DFT results

Formula & Symmetry & Functional & Result \\
\hline
SrCa3Zn4 & P4/mmm & DFT (r2SCAN) & absorption of a small sphere in water (400 to 700 nm) 33 μm²/μm³; absorption of a small sphere in water (700 to 1350 nm) 7.8 μm²/μm³ \\
InNbRu$_{2}$ & No. 123 & DFT (r2SCAN) & calculated band gap 0.00 eV \\